Simulation summary

At the transition-state theory on rev-vdW-DF2//r²SCAN+rVV10 (no better than guessing on published processes) level, the initial uptake of bis(cyclopentadienyl)ruthenium after the inhibitor ethanol (100 Pa; a full layer wherever it stays) on bare TiN(100) versus amorphous Si3N4 with 4.3 NH2 and 4.3 NH per nm² (precursor at 10 Pa) (remark: this method missed its lab check on sticking probabilities; first steps on ideal surfaces, not a film's selectivity; one patch of a glass that a learned potential made; the slab has a lower form; this approach missed its lab check on selectivity; uptake on Si3N4 is rough; uptake on TiN(100) may be too low) shows an orders of magnitude in uptake-rate ratio, TiN(100) over Si3N4, at 150 °C of -13.4, an orders of magnitude in uptake-rate ratio, TiN(100) over Si3N4, at 250 °C of -10.6 and an orders of magnitude in uptake-rate ratio, TiN(100) over Si3N4, at 350 °C of -8.8.